Q: What does HISS + transition-state theory with a kT/h prefactor give for a Si₂Ge≡Si• defect at the SiO2/Si0.5Ge0.5(001) interface, Si0.5Ge0.5 pseudomorphic to Si (0.8 Å into the Si0.5Ge0.5 from interface 2, total charge 0, reaction: Si-H + H′2 → Si-H′ + HH′) (remark: one path at one site in one model; the same calculation in HSE06 missed its lab check)?
A: The log10 of the zero-point-corrected forward rate per second (at 125 °C) is -19.0, the log10 of the zero-point-corrected forward rate per second (at 400 °C) is -5.7, the log10 of the zero-point-corrected reverse rate per second (at 125 °C) is -13.9 and the log10 of the zero-point-corrected reverse rate per second (at 400 °C) is -2.7.

Task: estimate the HSE result for H interstitial in amorphous In-Ga-Zn-O (In:Ga:Zn = 3:1:2) (Fermi level at the conduction band edge, relative to ½H2) (remark: a learned potential made the glass; the activation energy is too high, to judge by measurements).
Answer: standard deviation over samples of the lowest formation energy plus long-range migration barrier (charge +1) 0.13 eV

Task: estimate the HISS result for an N dangling bond backed by two Si, with the N replaced by O, near the interface of Si3N4 on polar GaN (interface 2 between GaN (N face, (000-1)) and amorphous Si3N4, 2.5 Å into the Si3N4) (remark: one site in one model; shallow levels aren't counted; its depth differs with its charge).
Answer: stable charge with the Fermi level at the VBM of GaN 2 e and stable charge with the Fermi level at the CBM of GaN 0.00 e

Q: What does r²SCAN give for an O atom (bonded to 2 In and 1 Ga; 2.83 Å from the defect) at interstitial H (charge -1; as H on metal; nearest metals Ga at 1.6 Å, Ga at 1.9 Å, Ga at 2.6 Å, Ga at 2.9 Å and Ga at 3.0 Å) in amorphous In-Ga oxide (In:Ga = 1:5) (remark: such values missed their lab check; a learned potential made the glass; usually not the lowest form at this charge)?
A: The quadrupole coupling C_Q of ¹⁷O is -4.87 MHz and the field-gradient asymmetry η is 0.89.

Q: What does LAK on r²SCAN geometries give for an O atom (neighbours Ga at 1.87 Å (which has 3 O), Zn at 1.95 Å (4 O), Zn at 1.95 Å (4 O); 3.22 Å from the defect) at an O vacancy with one H 2.5 Å away (charge 0; as H on metal; the missing O was bonded to 1 In, 1 Ga and 2 Zn; the metals nearest to the vacant site are Ga at 1.8 Å, Zn at 2.1 Å, In at 2.4 Å, Zn at 2.5 Å and Ga at 3.3 Å) in amorphous In-Ga-Zn oxide (In:Ga:Zn = 1:1:4) (remark: a learned potential made the glass; this form is never the stable one in HSE06)?
A: The net s spin on the atom (in its PAW sphere) is 0.006 electrons and the net p spin on the atom (in its PAW sphere) is 0.069 electrons.

Task: estimate the rev-vdW-DF2//r²SCAN+rVV10 result for the reaction Sn(THF)* + THF(g) → Sn(THF)2* at a top Sn atom (originally bonded to 6 F) on SnF4(001) surface (simulation cell with a 1.65 nm² cross-section parallel to the surface) (remark: not checked against measurements; a state may be metastable).
Answer: reaction energy of the ligand's uptake -0.22 eV

Q: What does ωB97M-V//ωB97X-D3(BJ) give for the gas-phase dissociation Cu(nacnac)(C2H4)⁻ (rearranged) → Cu(C2H4) + nacnac⁻ (nacnac: N,N'-dimethyl-2,4-pentanediiminato) (remark: not checked against measurements; the ion is at best metastable)?
A: The dissociation energy at 0 K is 2.22 eV.

Q: What does r²SCAN give for a vacancy–Mo defect pair (VIn–MoIn) in bixbyite In2O3 (at In sites with 6 O neighbors (average 2.18 Å) and 6 O neighbors (average 2.19 Å), spin moment 1 μB in the +1 charge state and 0 μB in the 0 charge state) (remark: one charge is never the lowest (negative U); the host also self-traps holes; such barriers missed their lab check, and real ones can be far lower)?
A: The classical capture barrier from the configuration-coordinate curves (hole capture at charge 0) is 0.01 eV and the Marcus capture barrier (hole capture at charge 0) is 0.03 eV.

Q: What does r²SCAN give for O vacancy close to the GaN(0001)/HfO2 interface (1.5 Å into the amorphous HfO2 from interface 2, the N face, (000-1), of GaN against HfO2, total charge +1, reaction: H in the O vacancy → the vacancy + H on a nearby anion) (remark: one path at one site in one model; only H's modes are counted; not checked against measurements)?
A: The zero-point correction to the forward barrier (with hydrogen) is -0.057 eV, the zero-point correction to the forward barrier (with deuterium) is -0.040 eV, the zero-point correction to the reverse barrier (with hydrogen) is -0.152 eV, the zero-point correction to the reverse barrier (with deuterium) is -0.107 eV, the zero-point correction to the reaction energy (with hydrogen) is 0.095 eV and the zero-point correction to the reaction energy (with deuterium) is 0.067 eV.

Task: estimate the r²SCAN ΔSCF on r²SCAN+rVV10 geometries result for a C atom (in C12H33HfN4; bonded to 2 H, N and C; C-N 1.48 Å, C-C 1.51 Å) of reacted Hf(NEtMe)4 (turned into C12H33HfN4 (with H from the slab, on O)) on OH-terminated amorphous HfO2 (6.7 OH nm⁻²) (coverage 0.42 × 10¹⁴ cm⁻²) (remark: its lab check passed, but had no case like this; one small patch, and a learned potential made the glass; other products may be lower).
Answer: core-level C 1s binding energy (from the vacuum level of the adsorbate-free surface, calibrated to one measured line) 290.41 eV

Q: What does GGA-PBEsol give for Al3Sc (Pm-3m) (L12 structure, uniaxial-strain loading normal to (100) (transverse strains zero))?
A: The true tensile stress (at 1.2% tensile strain) is 2.27 GPa, the true tensile stress (at 3% tensile strain) is 5.39 GPa, the true tensile stress (at 6% tensile strain) is 9.63 GPa, the true tensile stress (at 9% tensile strain) is 12.8 GPa and the true tensile stress (at 12% tensile strain) is 14.5 GPa.

Q: What does PBE0-D3(BJ)//ωB97X-D3(BJ) give for the gas-phase dissociative electron attachment e⁻ + TeMe(NHtBu) → TeMe + NHtBu⁻ (remark: not checked against measurements)?
A: The thermochemical threshold energy at 0 K is 1.36 eV.

Task: estimate the HSE result for Si dangling-bond defect of the Si_2O≡Si type near the interface of Al2O3 on Si(001) (0.6 Å into the Si from interface 2, the lower (001) face of Si against Al2O3, total charge 0, reaction: Si-H → bare Si + H on a nearby anion) (remark: one path at one site in one model; this method missed its lab check).
Answer: forward barrier 2.14 eV, reverse barrier 0.38 eV and reaction energy (final less initial state) 1.76 eV

Q: What does HSE06+D3(BJ)//r²SCAN+rVV10 give for the Sb_n cluster (n = 6) on silylated α-cristobalite SiO2(101) (OSiMe3 coverage 2.4 nm⁻², OH coverage 2.4 nm⁻²) (no reaction with the surface) (remark: the same calculation in r2SCAN+rVV10 missed its lab check; may include a change of the surface itself; the flat form isn't level)?
A: The energy of the heaped or upright form less the flat-lying form is -2.44 eV.

Q: What does r²SCAN give for Sc on Al's site in rhombohedral LaAlO3 (R-3c) (charge 0, atom: Al with 6 O at 1.84 to 1.92 Å, 3.8 Å from the defect)?
A: The Bader charge of Al (ground state) is 2.52 e and the change in the Bader charge of Al (from the perfect crystal) is 0.00 e.

Task: estimate the r²SCAN result for a vacancy–Y defect pair (VO–YZr) in HfZrO4 (Pc) (ordered alloy, lowest-energy configuration for each charge state) (remark: not checked against measurements).
Answer: lowest principal value of the elastic dipole (positive if it expands the crystal) (charge +1, Fermi level at the valence band top) 3.0 eV, middle principal value of the elastic dipole (positive if it expands the crystal) (charge +1, Fermi level at the valence band top) 6.1 eV and highest principal value of the elastic dipole (positive if it expands the crystal) (charge +1, Fermi level at the valence band top) 9.2 eV

Task: estimate the HSE result for C on N's site next to C on N's site in h-BN (P63/mmc) (at the measured lattice, charge +1, spin 1/2, about C2v symmetry, nucleus: B with 2 N at 1.42 to 1.44 Å and 1 C at 1.54 Å, 1.54 Å from the atom with the most spin, mean of 2 alike) (remark: in a test radical the isotropic part was over 25% off the all-electron value).
Answer: isotropic ¹¹B hyperfine coupling a -11.8 MHz and axial ¹¹B hyperfine coupling b (A∥ = a + 2b) 0.64 MHz

Task: estimate the r²SCAN+rVV10 result for the etch step (*Ge)GeF3 + HF(g) → *GeH + GeF4(g) (HF breaking the last Ge-Ge back bond) on Ge(111), with one H on each top Ge atom (1.25 nm² cell) (remark: its k-points omit Γ, so the gap may be too wide).
Answer: highest occupied level of the slab (before the step, relative to vacuum) -5.56 eV, lowest unoccupied level of the slab (before the step, relative to vacuum) -4.08 eV and highest occupied level of the slab (after the step, with any gaseous product gone, relative to vacuum) -4.69 eV

Q: What does r²SCAN-D4/SMD//B3LYP-D4 give for the aqueous reaction SiH2(CH3)2 + H2O2 → SiH(OH)(CH3)2 + H2O (undissociated molecules at 1 mol/L in pure water, no explicit solvent) (remark: checked against only a few measurements)?
A: The Gibbs energy of reaction at 25 °C is -426.8 kJ/mol.

Task: estimate the LAK on r²SCAN geometries result for the O atom (of those within 4 Å) whose 1s level changes most at an O vacancy (charge +2) in amorphous In-Ga-Zn-O (In:Ga:Zn = 1:1:2) (remark: such values missed their lab check; a learned potential made the glass; some sites aren't minima in HSE06; most sites include a lasting rearrangement of the glass).
Answer: size of the quadrupole coupling C_Q of ¹⁷O (mean over the 3 sites where it's bonded to 2 In and 2 Zn) 2.38 MHz and size of the quadrupole coupling C_Q of ¹⁷O (mean over the 3 sites where it's bonded to 1 In, 1 Ga and 1 Zn) 4.87 MHz

Task: estimate the RPBE//rev-vdW-DF2 result for SiH3CH3* → SiH2CH3* + H* on Si-terminated C54-TiSi2(111) with preadsorbed N(CH3)2 at 3.7 nm⁻² (1.36 nm² of surface per periodic cell) (remark: the barrier may be too high, as the path starts above the reactants' lowest state; the layer rearranges into a higher form than its reference, and a lower one may exist).
Answer: reverse activation barrier from the separately adsorbed products 0.66 eV and energy of the transition state relative to the gas-phase reactant 1.37 eV

Task: estimate the BEEF-vdW on rev-vdW-DF2 geometries result for an ordered monolayer of the carboxylic acid C9H18O2 (R-COOH → RCOO* + ½ H2, R = octyl) on pristine Ni(111) (grafting density 5.5 molecules/nm², 2 per simulation cell) (remark: this kind of calculation missed its lab check; such changes were mostly too negative).
Answer: change in work function on coating -1.34 eV

Task: estimate the r²SCAN+rVV10 result for the reaction Ta-O + CH3OH → Ta-OCH3 + H-O of one molecule with one Ta-O bond in vitreous Ta2O5 (precursor complex for attack at the Ta of one TaO6 unit, on a typical 2.03 Å bond whose leaving O is shared by 3 Ta at 130° and 135° to it) (remark: a learned potential made the glass; other bonds change too).
Answer: distance from the attacked Ta to the leaving O 2.05 Å, distance from the attacked Ta to the molecule's O 4.15 Å, distance from the molecule's O to the transferred H 0.99 Å and distance from the leaving O to the transferred H 3.65 Å

Q: What does r²SCAN ΔSCF give for an O–Ge defect pair (OC–GeSi) in 4H-SiC (4H polytype, charge +2, on the C site with 4 Si at 1.88 to 1.90 Å and the Si site with 4 C at 1.89 to 1.90 Å, atom: O with 3 Si at 1.94 Å and 1 Ge at 2.24 Å, part of the defect) (remark: such values missed their lab check)?
A: The core-level O 1s binding-energy shift (relative to O on C's site at charge +2) is -0.16 eV, the initial-state part of the O 1s shift (relative to O on C's site at charge +2) is -0.18 eV and the final-state (screening) part of the O 1s shift (relative to O on C's site at charge +2) is 0.02 eV.

Task: estimate the ωB97X-D3(BJ) result for gas-phase ligand exchange between MoOF4 and TiCl4 to form MoOClF3 and TiCl3F.
Answer: reaction entropy at 298 K and 1 bar 23.5 J/(mol K) and zero-point contribution to the reaction enthalpy -0.1 kJ/mol

Task: estimate the r²SCAN on HSE06 geometries result for a vacancy–Ti defect pair (VMg–TiMg) in MgO (Fm-3m) (charge +2, spin 1, about C2v symmetry, nucleus: Mg with 6 O at 2.00 to 2.24 Å, 2.24 Å from the atom with the most spin, mean of 2 alike) (remark: HSE06, which gave the structure, may spread the hole too far).
Answer: quadrupole coupling eQVzz/h of ²⁵Mg 3.87 MHz and net spin on the atom (in its Voronoi cell) 0.004 electrons

Task: estimate the DD-PBE0 result for O_i defect in amorphous In-Zn oxide, cation ratio In:Zn = 5:1 (at the position where it settles into a peroxide moiety at charge 0, one O bridging In atoms at 2.12 and 2.19 Å, the other bridging In atoms at 2.18 and 2.42 Å) (remark: a learned potential made the glass; not checked against measurements, and a related check on crystals missed; one site in one model).
Answer: transition level below conduction band (0/-2) 0.59 eV

Q: What does harmonic transition-state theory on rev-vdW-DF2 give for the surface reaction PtF6(ads) + Al(ads) → PtF5(ads) + AlF(ads) on Pt(111) (remark: this method missed its lab check on barriers; no saddle was found on the path)?
A: The log10 of the backward rate constant in s⁻¹ (300 °C, per site at unit coverages) is -14.7.

Q: What does r²SCAN give for an O atom (bonded to 2 In, 1 Ga and 1 Zn; 3.74 Å from the defect) at interstitial H (charge -1; as H on metal; nearest metals Zn at 1.7 Å, In at 1.8 Å, Zn at 2.8 Å, Ga at 3.1 Å and In at 3.2 Å) in amorphous In-Ga-Zn-O (In:Ga:Zn = 3:1:1) (remark: such values missed their lab check; a learned potential made the glass; usually not the lowest form at this charge)?
A: The quadrupole coupling C_Q of ¹⁷O is 4.21 MHz and the field-gradient asymmetry η is 0.53.

Q: What does B3LYP-D4/C-PCM give for the aqueous oxidation of the Si-H bond of SiH(NH2)2-H (a cluster model of hydrogen-rich nitride or polysilazane) by peracetic acid (3 further explicit waters, etchant at 1 mol/L, multistep oxidation) (remark: this method missed its lab check; probably overstates the barrier, as another protonated group would leave first)?
A: The Gibbs energy rise at 25 °C (between the two points that set ωB97M-V's barrier) is 36.3 kJ/mol.

Q: What does transition-state theory with Eckart tunneling on PBE0-D3(BJ)//ωB97X-D3(BJ) give for the gas-phase protolysis Nb(N(CH3)2)5 + CH3CH(CH3)OH → Nb(CH3CH(CH3)O)(N(CH3)2)4 + HN(CH3)2 (remark: the same calculation in ωB97M-V missed its lab check on rates; overstated, as the saddle lies below the reactants)?
A: The log10 of the rate constant in cm³ molecule⁻¹ s⁻¹ (100 °C, high-pressure limit) is -15.7, the log10 of the rate constant in cm³ molecule⁻¹ s⁻¹ (200 °C, high-pressure limit) is -16.0, the log10 of the rate constant in cm³ molecule⁻¹ s⁻¹ (300 °C, high-pressure limit) is -16.1 and the log10 of the rate constant in cm³ molecule⁻¹ s⁻¹ (400 °C, high-pressure limit) is -16.2.

Q: What does HSE06 on r²SCAN+rVV10 geometries give for wurtzite GaN co-doped with Mg (16.7% of cation sites) and Ge (16.7% of cation sites) (zero stress, single Ga32Mg8Ge8N48 SQS, lowest-energy unconstrained switching path found, 48 f.u. reversed) (remark: not checked against measurements)?
A: The switching barrier is 98.9 meV per formula unit.